Computed values

Compound, Symmetry, System, Method, Remark, Fermi contact term for ⁶⁹Ga [MHz], Axial hyperfine coupling constant b of ⁶⁹Ga (with A∥ = a + 2b) [MHz]
GaN, -, "beryllium–boron defect pair (Be_i–B_Ga), charge +1, spin 1/2, about Cs symmetry, nucleus: Ga with 4 N at 1.93 to 2.04 Å, 3.25 Å from the atom with the most spin, mean of 2 alike", DD-PBE0 on HSE06 geometries, this charge is never the stable one; the isotropic part lacks core polarization, 38.3, 1.90
β-Ga2O3, C2/m, "Ca on Ga's site next to Li on Ga's site, charge -2, spin 1/2, on the Ga site with 4 O at a mean 1.84 Å and the Ga site with 6 O at a mean 2.00 Å, about C1 symmetry, nucleus: Ga with 4 O at 1.78 to 1.89 Å, 3.01 Å from the atom with the most spin", DD-PBE0 on HSE06 geometries, the isotropic part lacks core polarization, -6.95, 0.55